Pnma MoO3(100) on I-42m Cu2WS4(001) by r²SCAN+rVV10 with HSE06 band edges → barrier height for holes going from MoO<sub>3</sub> to Cu<sub>2</sub>WS<sub>4</sub> -2.14 eV, barrier height for electrons going from Cu<sub>2</sub>WS<sub>4</sub> to MoO<sub>3</sub> -1.23 eV
PrH<sub>2</sub>(111) (Fm-3m)/ScAlN<sub>2</sub>(010) (Pmc2<sub>1</sub>) [wurtzite (10-10)] contact by r²SCAN+rVV10 with HSE06 band edges (remark: this method failed a lab check: a barrier's change between two metals on one substrate; 4f levels left out) → Schottky barrier height for electrons 1.68 eV, Schottky barrier height for holes 2.53 eV
Ca<sub>2</sub>ZnN<sub>2</sub>(001) (I4/mmm) on a CsPbF<sub>3</sub>(100) (Pm-3m) substrate by r²SCAN+rVV10 with HSE06 band edges → barrier height for holes going from Ca<sub>2</sub>ZnN<sub>2</sub> to CsPbF<sub>3</sub> 1.10 eV, barrier height for electrons going from CsPbF<sub>3</sub> to Ca<sub>2</sub>ZnN<sub>2</sub> -0.0632 eV
KO(010) (Cmce) grown on BaTiO<sub>3</sub>(100) (P4mm) by r²SCAN+rVV10 → work of separation per unit area 1.63 J/m^2, shortest nearest-neighbor distance across the interface 1.98 angstrom, interfacial dipole energy -3.33 eV
(013) MoPt2-type VPt<sub>2</sub> surface by r²SCAN → work function Φ 4.9 eV
NaCl(001)–Al(111) interface by r²SCAN+rVV10 → interfacial distance 3.45 angstrom
MgAu(100) (Pm-3m)/Sc<sub>2</sub>Si<sub>2</sub>O<sub>7</sub>(110) (C2/m) contact by r²SCAN+rVV10 with HSE06 band edges (remark: this method failed a lab check: a barrier's change between two metals on one substrate) → Schottky barrier height for electrons 0.680 eV, Schottky barrier height for holes 5.71 eV
TlCl(110) (Pm-3m) on a BaSnO<sub>3</sub>(100) (Pm-3m) substrate by r²SCAN+rVV10 with HSE06 band edges → barrier height for holes going from TlCl to BaSnO<sub>3</sub> 1.04 eV, barrier height for electrons going from BaSnO<sub>3</sub> to TlCl 0.724 eV